Ca2SeS (space group P-6m2), Na on Ca's site / r2SCAN, against HSE06's band edges / dopant acceptor level above the valence-band top 0.24 eV / defect's deepest level, from the nearer band edge 0.24 eV
Al<sub>3</sub>NbO<sub>12</sub>P<sub>2</sub> (space group No. 144) / r2SCAN / volume 14.4 Å³ per atom
CrMo<sub>4</sub>Ge<sub>3</sub> (space group No. 140), (112) face / r2SCAN / work function 4.25 eV
AgPd<sub>12</sub>Ca<sub>3</sub> (space group No. 229), compare: mixture / BEEF-vdW against the same mixture relaxed again / energy in BEEF-vdW above the mixture of its competing phases 21 meV per atom